ordered Zr₀.₅Hf₀.₅Si [Pmmm, #47] by PET-OMAD-S (machine-learned potential) -> cell volume per atom 17.3 Å³ per atom
Al₅C₃P [P6₃mc, #186] by PBEsol -> density 2.831 g/cm³, ⟨d_NN⟩ 2.039 Å, unit cell dimension a 3.421 Å, unit-cell parameter c 23.38 Å, average P-site bond length (4 nearest neighbors) 2.283 Å